Calculated properties

We ran r2SCAN ΔSCF on r2SCAN+rVV10 geometries on an O atom (bonded to Mo, and to Ir of the surface) of intact adsorbed MoOCl4 on bare Ir(111) (coverage 0.98 per nm²) (remark: not checked against measurements; partly dissociated, with a bond stretched by over 18%; at best metastable, as a reacted form is lower) and found that its O 1s XPS chemical shift referenced to O bonded to Mo in the free MoOCl<sub>4</sub> molecule after addition of the adsorbate-free surface's work function is -3.44 eV, its O 1s CLS in the initial-state approximation, relative to O bonded to Mo in gas-phase MoOCl<sub>4</sub>, after addition of the adsorbate-free slab's work function is -0.63 eV and its final-state contribution to the O 1s core-level shift relative to O bonded to Mo in gas-phase MoOCl<sub>4</sub>, with the work function of the adsorbate-free surface added is -2.81 eV. We ran PBEsol ΔSCF on r2SCAN geometries on Au on Ga's site in InGaZnO4 (P2/m) (Ga and Zn ordered in rows, charge 0, atom: O with 1 Ga at 2.03 Å, 2 Zn at 2.03 to 2.04 Å and 1 Au at 2.04 Å, 2.0 Å from the defect) (remark: such values missed their lab check; less sure, as charge may have moved towards the hole) and found that its O 1s XPS chemical shift vs. the equivalent site in the defect-free crystal is 0.54 eV and its O 1s core-level shift with respect to the site-averaged pristine bulk value is 0.64 eV. When an O atom (neighbours Ga at 1.86 Å (which has 4 O), In at 2.11 Å (5 O), In at 2.12 Å (6 O); 3.4 Å from the defect) at an O vacancy holding one H (charge -1; as H on metal; the missing O was bonded to 3 In and 1 Ga; nearest metals Ga at 1.6 Å, In at 2.3 Å, In at 2.6 Å, In at 3.0 Å and In at 3.6 Å) in amorphous In-Ga oxide (In:Ga = 3:1) is calculated with r2SCAN ΔSCF (remark: not checked against measurements; a learned potential made the glass; it may ionize in a larger cell; metals trap two of the electrons, and in HSE06 such forms are almost never as stable as charge +1; without the cell's charged background, about 0.2 eV higher per unit of positive charge), the O 1s binding energy relative to the average for oxygen in the defect-free film is 0.12 eV. We ran HSE06 ΔSCF on r2SCAN geometries on substitutional Hf on the Si site in alpha-quartz SiO<sub>2</sub> (P3<sub>2</sub>21, no. 154) (charge 0, atom: O with 2 Si at 1.62 to 1.63 Å, 3.4 Å from the defect) (remark: such values missed their lab check) and found that its O 1s core-level shift (CLS) referenced to the ideal bulk crystal is 0.10 eV. When an O atom (bonded to 2 Al at 1.75 to 1.91 Å and 1 Ga at 2.00 Å; 4.4 Å from the defect's centre; 2.5 Å into the amorphous Al2O3 from the interface) at an As vacancy (charge +1; 1.9 Å into the In0.5Ga0.5As from the interface) in a stack of cation-terminated In<sub>0.5</sub>Ga<sub>0.5</sub>As(001)/Al<sub>2</sub>O<sub>3</sub> heterostructure is calculated with r2SCAN ΔSCF on HSE06 geometries (remark: atoms' shifts narrowly missed their lab check; one small model of the interface; the alloy is an ordered stand-in), the change in the same atom's O 1s binding energy on introducing the defect is 0.78 eV. When an O atom (bonded to H and O) of intact adsorbed H2O2 on clean NiAl(110) (adsorption density 1.08 nm⁻²) is calculated with PBEsol ΔSCF on r2SCAN+rVV10 geometries (remark: not checked against measurements; at best metastable, as a reacted form is lower), the O 1s binding energy shift vs. O bound to H and O in gaseous H<sub>2</sub>O<sub>2</sub>, after adding the work function of the adsorbate-free surface is -4.57 eV. When an O atom (bonded to 1 Nb at 2.04 Å and 3 Mo at 2.09 to 2.16 Å; bonded to the added Nb; 1.3 Å outside the electrode's outer plane) at Nb on Al's site (2.1 Å into the amorphous Al2O3 from the electrode's outer plane) in a stack of a-Al<sub>2</sub>O<sub>3</sub> between two Mo(110) contacts (6.2 extra O/nm²) is calculated with LAK ΔSCF on r2SCAN geometries (remark: atoms' shifts narrowly missed their lab check; one small model of the interface; the stack has a lower, rebuilt form; the shift's zero is unsure by a few tenths of an eV), the shift in the oxygen 1s core-electron binding energy from its mean between 3 and 5.5 Å from the metal in defect-free amorphous Al<sub>2</sub>O<sub>3</sub> is -1.13 eV. We ran r2SCAN ΔSCF on r2SCAN+rVV10 geometries on an O atom (bonded to S, and to Hf of the surface; one of 2 alike) of intact adsorbed MeSO3H on hydroxylated monoclinic HfO<sub>2</sub>(-111) surface (2.3 terminal OH/nm², 2.3 bridging OH/nm²) (adsorption density 0.76 nm⁻²) (remark: not checked against measurements; at best metastable, as a reacted form is lower) and found that its core-level shift (CLS) of O 1s with respect to O bound to S in the free methanesulfonic acid molecule is 0.05 eV, its initial-state part of the O 1s shift (relative to O bonded to S in gaseous MeSO3H) is 1.61 eV and its final-state (screening) part of the O 1s shift (relative to O bonded to S in gaseous MeSO3H) is -1.56 eV.